Computed values

Formula	System	Theory	Mean bond length from Zr to Cl [Å]	Number of hydrogen bonds donated to the outer waters	Number of hydrogen bonds accepted from the outer waters
aqueous [ZrCl6]²⁻	octahedral, singlet	B3LYP-D4/C-PCM with 12 explicit outer waters	2.498	0.00	5